| crystal | symmetry | system | functional | remark | energy of formation [eV/atom] | experiment |
|---|---|---|---|---|---|---|
| tantalum niobium oxide (Ta₃NbO₁₀) | Pm | - | GGA-PBEsol | - | -2.78 | - |
| GeBi₂Te₄ | R3̄m | isolated sheet, 1 layer | GGA-PBEsol | doubtful: it includes the strain energy of another functional's geometry | -0.15 | - |
| W3SiGe5 | Fmm2 | - | GGA-PBE | - | 0.01 | - |
| tantalum vanadium oxide (TaVO₅) | P2/m | - | GGA-PBE | - | -2.51 | - |
| In₃As₂P | Cmc2₁ | - | BLYP+D3(BJ) | - | -0.22 | - |
| ZnGeSn₂O₆ | R3 | - | GGA-PBEsol | - | -1.46 | - |
| L12 CuPd₃ | - | - | PET-OMat-S (machine-learned potential) | - | -0.08 | - |
| SiGeO₄ | I4₁md | - | GGA-PBEsol | - | -2.28 | - |
| Lu₂Si₃N₄O₃ | P4̄2₁m | - | MACE-MPA-0 (machine-learned potential) | - | -2.19 | - |
| Pt₆TaGeSi | P6̄ | - | GGA-PBE | doubtful: it includes the strain energy of another functional's geometry | -0.41 | - |
| TiSn₃S₇Se | Cm | - | DFT-LDA | doubtful: it includes the strain energy of another functional's geometry | -0.66 | - |
| Cu2InAl3 | Fmm2 | - | GGA-PBEsol | - | -0.09 | - |
| chalcopyrite CuInSe2 | I-42d | - | PET-OMat-S (machine-learned potential) | - | -0.44 | formation enthalpy -0.52 eV/atom |
| indium gallium antimonide (InGaSb₂) | Cm | - | r²SCAN | - | 0.02 | - |
| ZrSi₃O₈ | Fmm2 | - | SevenNet-l3i5 (machine-learned potential) | - | -2.86 | - |
| yttrium scandium nitride (YSc₂N₃) | C2/m | - | GGA-PBEsol | doubtful: it includes the strain energy of another functional's geometry | -1.96 | - |